Computed values

crystal  system  theory  F migration energy Em (vacancy mechanism) [eV]
cubic CaRbF3  ion: F, by: vacancy, directions: 1  r2SCAN (on a learned potential's structures, which DFT didn't relax again where its forces were small, with any size correction from that potential's own relaxations)  0.39